r²SCAN+U run on Na2NiRhO4 (P2/m) finished: mean Bader basin volume (Na) = 7.5 Å³, mean Bader basin volume (Ni) = 8.8 Å³, mean Bader basin volume (Rh) = 11.3 Å³, mean Bader basin volume (O) = 12.2 Å³
r²SCAN+rVV10 run on monoclinic PaBi₂Rb₂S₆ (C2/m) finished: mean Bader basin volume (Rb) = 28.7 Å³, mean Bader basin volume (Bi) = 22.1 Å³, mean Bader basin volume (Pa) = 20.5 Å³, mean Bader basin volume (S) = 33.2 Å³
r²SCAN run on hexagonal ZnFeMg₁₄ (P-6m2) finished: mean Bader basin volume (Mg) = 15.6 Å³, mean Bader basin volume (Fe) = 57.6 Å³, mean Bader basin volume (Zn) = 43.0 Å³
r²SCAN run on CaRh6Sn3Si (P-6m2) finished: mean Bader basin volume (Ca) = 13.6 Å³, mean Bader basin volume (Rh) = 18.2 Å³, mean Bader basin volume (Sn) = 18.8 Å³, mean Bader basin volume (Si) = 9.6 Å³
r²SCAN+rVV10 run on orthorhombic Sn₄Te₃S (Pmn2₁) finished: mean Bader basin volume (Sn) = 25.9 Å³, mean Bader basin volume (Te) = 37.6 Å³, mean Bader basin volume (S) = 29.9 Å³
r²SCAN run on AcPd2Al3 (P6/mmm) finished: mean Bader basin volume (Ac) = 24.3 Å³, mean Bader basin volume (Pd) = 24.8 Å³, mean Bader basin volume (Al) = 14.2 Å³
r²SCAN+rVV10 run on rhombohedral Cr₃MnTe₈ (R-3m) finished: mean Bader basin volume (Mn) = 12.1 Å³, mean Bader basin volume (Cr) = 11.8 Å³, mean Bader basin volume (Te) = 34.2 Å³
r²SCAN run on orthorhombic NiFe₃V₁₂ (Pmmm) finished: mean Bader basin volume (V) = 11.3 Å³, mean Bader basin volume (Fe) = 16.2 Å³, mean Bader basin volume (Ni) = 16.0 Å³
r²SCAN+rVV10 run on orthorhombic BiSBr (Pnma) finished: mean Bader basin volume (Bi) = 23.1 Å³, mean Bader basin volume (S) = 28.8 Å³, mean Bader basin volume (Br) = 35.1 Å³
r²SCAN+U run on Cu4BrCl5 (Pmmn) finished: mean Bader basin volume (Cu) = 12.9 Å³, mean Bader basin volume (Br) = 30.5 Å³, mean Bader basin volume (Cl) = 26.0 Å³
r²SCAN+U run on orthorhombic Ti₂La₃O₇ (Fmmm) finished: mean Bader basin volume (La) = 19.1 Å³, mean Bader basin volume (Ti) = 7.5 Å³, mean Bader basin volume (O) = 12.6 Å³
r²SCAN run on hexagonal Al₃Ga₂NiY₃ (P-62m) finished: mean Bader basin volume (Y) = 15.9 Å³, mean Bader basin volume (Ni) = 23.9 Å³, mean Bader basin volume (Ga) = 28.1 Å³, mean Bader basin volume (Al) = 15.7 Å³
r²SCAN run on tetragonal AuCuZr (I4mm) finished: mean Bader basin volume (Zr) = 14.1 Å³, mean Bader basin volume (Cu) = 15.0 Å³, mean Bader basin volume (Au) = 22.3 Å³
r²SCAN+rVV10 run on monoclinic Sr₆Te₅ (C2/m) finished: mean Bader basin volume (Sr) = 23.4 Å³, mean Bader basin volume (Te) = 54.0 Å³
r²SCAN run on SrMgAg2Au4 (R-3m) finished: mean Bader basin volume (Sr) = 18.7 Å³, mean Bader basin volume (Mg) = 5.8 Å³, mean Bader basin volume (Ag) = 18.9 Å³, mean Bader basin volume (Au) = 26.0 Å³
r²SCAN+rVV10 run on tetragonal Th₄Si₂AsSe (I4/mmm) finished: mean Bader basin volume (Th) = 24.2 Å³, mean Bader basin volume (Si) = 30.5 Å³, mean Bader basin volume (As) = 29.8 Å³, mean Bader basin volume (Se) = 28.4 Å³